Calculated properties

The (11-20) surface of Cd2Zn3S5 [R3m] (3.9 Å film) was studied in PBE+D3(BJ), where its electron affinity χ equals 3.48 eV.

Within optB88-vdW, Zn_Al in L21 NbRu2Al (substitution level 1/8) is found to have a DOS within ~0.4 eV of EF of 0.266 states/eV per atom.

Within PET-MAD-S 1.6 (machine-learned potential), HfTiSi2 [P2_1/m] is found to have a V/N of 15.9 Å^3/atom.

a (010)-oriented W2MoGeSi5 surface [Cm] (t_film = 6.8 Å) was studied in DFT (r2SCAN), where its electron work function equals 4.28 eV.

Cl_O (site 3 of 4) in MgZnW2O8 [P2] (substitution level 1/16) was studied in HSE06@PBE, where its calculated largest gap near EF equals 3.086 eV, its calculated energy of the lowest unoccupied state relative to the highest occupied state equals 1.663 eV, its net spin magnetic moment per cell equals 1 μB and its maximum atom-resolved spin moment equals 0.617 μB.

Within DFT (PBE), Si substituting for In in a sheet of InSe (1 in 18) is found to have a cell parameter a of 4.079 angstrom, a thickness d from the bottommost to the topmost atom of 5.431 angstrom, an average bond length at the dopant site (4 nearest neighbors) of 2.447 angstrom and a per-atom area change ΔA/A0 of 0.418 %.

A sheet of Bi2InSbTe6 [Cm] (1 layer) was studied in DFT (LDA) (remark: doubtful), where its electron affinity χ equals 4.81 eV.

pyrite-type MgTe2 [Pa-3] was studied in DFT (r2SCAN), where its effective mass of electrons equals 0.51 m_0.